Crystal, Space group, Case, Theory, Remark, Smallest-magnitude principal value of the ²⁷Al hyperfine tensor [MHz], Intermediate-magnitude principal component of A(²⁷Al) [MHz], ²⁷Al principal hyperfine constant A_ii (largest in magnitude) [MHz]
wurtzite AlN, P63mc, "Ca on Al's site next to Hf on Al's site, charge +1, spin 1/2, about C1 symmetry, nucleus: Al with 4 N at 1.85 to 1.90 Å, 1.9 Å from the atom with the most spin, the higher in isotropic coupling's size of 2 such", DFT-HSE06, the isotropic part lacks core polarization, -26.8, -29.0, -29.7
alpha-Al2O3, -, "zirconium-for-aluminum substitution next to a nitrogen-for-oxygen substitution (Zr_Al–N_O), charge -1, spin 1/2, about C1 symmetry, nucleus: Al with 6 O at 1.80 to 2.02 Å, 3.21 Å from the atom with the most spin", DFT-HSE06, the isotropic part lacks core polarization, 7.60, 9.21, 10.2